Calculated properties

compound & space group & system & method & calculated electronic band gap [eV] \\
\hline
Nb3Ru4Cu & I4/mmm & - & HISS & 0.00 \\
ZrSn$_2$SSe$_5$ & Cm & free-standing 2D crystal, number of layers: 2 & r²SCAN & 0.64 \\
AuInTe2 & P21 & - & HSE06 & 0.71 \\
manganese gallium silicide (Mn$_2$Ga$_2$Si) & - & (0001)-oriented film, ca. 10 Å thick, in the ordered crystal's own setting, outermost Ga sites occupied by Al & PBEsol & 0.00 \\